DFT results

Ge(111) with a monolayer of H (one on each outermost Ge atom), etch step (*Ge)SiI3 + HF(g) → *GeH + SiI3F(g) (HF breaking the last Si-Ge back bond), 1.25 nm² surface cell
functional: r2SCAN+rVV10
Si-F distance at the transition state (a bond that the reaction forms): 1.87 Å
Ge-H distance at the transition state (a bond that the reaction forms): 1.78 Å
fluorine–hydrogen separation in the transition state for the bond that breaks: 1.25 Å
silicon–germanium separation in the transition state for the bond that breaks: 2.79 Å
lower limit on the imaginary-mode frequency νi at the saddle point: 949 cm^-1

amorphous GaZnO_x (Ga/Zn = 1/5), Zn atom (bonded to 4 O; 2.71 Å from the defect) at interstitial H (charge -1; as H on metal; nearest metals Zn at 1.6 Å, Ga at 2.6 Å, Zn at 2.7 Å, Zn at 3.0 Å and Ga at 3.0 Å)
functional: r2SCAN meta-GGA
remark: such values missed their lab check; a learned potential made the glass; usually not the lowest form at this charge; includes a lasting rearrangement of the glass
nuclear quadrupole coupling constant C_Q of ⁶⁷Zn: 19.5 MHz
η (EFG): 0.87